{"compound": "gas-phase dissociation IrMeCl → IrMe + Cl", "method": "r²SCAN-D4//ωB97X-D3(BJ)", "remark": "not checked against measurements; a ground state's spin is unsure", "bond dissociation energy at 0 K [eV]": 3.46}